First-principles data

At the rev-vdW-DF2 level, an ordered monolayer of the thiol C2H6S (R-SH → RS* + ½ H2, R = ethyl) on Cu(111) (clean surface) (remark: this kind of calculation missed its lab check; without the metal adatoms that real thiolates bind) shows a SAM packing density with the lowest energy per adsorbate (3.64 vs 4.55 vs 5.21) of 4.55 molecules/nm². At the r2SCAN+rVV10 on rev-vdW-DF2 geometries level, an ordered monolayer of the phosphonic acid C11H26NO3P (R-PO(OH)2 → RPO3H* + H*, R = 11-aminoundecyl, H* on a surface anion) on adsorbate-free Cu2O(111) (remark: this kind of calculation missed its lab check; a non-stoichiometric surface may be more stable; at one density or more, not every molecule is bonded to the surface; at one density or more, protons moved, so the layer isn't quite the equation's product; at one density or more, includes a rearrangement of the surface) shows a surface density that minimises the energy per molecule, of the two values 3.23 and 4.84 of 3.23 molecules/nm². At the rev-vdW-DF2 level, an ordered monolayer of the amine C10H6F17N (R-NH2 → RNH2*, R = 1H,1H,2H,2H-perfluorodecyl) on bare W(110) (remark: this kind of calculation missed its lab check) shows a SAM packing density with the lowest energy per adsorbate (2.36 vs 2.83 vs 3.54) of 2.83 molecules/nm². According to BEEF-vdW on rev-vdW-DF2 geometries, an ordered monolayer of the carboxylic acid C19H38O2 (R-COOH → RCOO* + H*, R = octadecyl, H* on a surface anion) on bare α-Al2O3(0001) slab (remark: this kind of calculation missed its lab check; at one density or more, a surface atom has sunk, which raises the work function, and another form may be as low) has a SAM packing density with the lowest energy per adsorbate (2.56 vs 3.41 vs 5.11) of 3.41 molecules/nm². According to BEEF-vdW on rev-vdW-DF2 geometries, an ordered monolayer of the sulfonic acid C6H6O3S (R-SO3H → RSO3* + H*, R = phenyl, H* on a surface anion) on bare monoclinic HfO2(-111) (remark: this kind of calculation missed its lab check) has a surface density that minimises the energy per molecule, of the two values 2.29 and 4.58 of 2.29 molecules/nm². According to rev-vdW-DF2, an ordered monolayer of the phosphonic acid C10H6F17O3P (R-PO(OH)2 → RPO3* + H2, R = 1H,1H,2H,2H-perfluorodecyl) on bare Ru(0001) (remark: this kind of calculation missed its lab check) has a SAM packing density with the lowest energy per adsorbate (2.27 vs 2.65 vs 3.17) of 3.17 molecules/nm².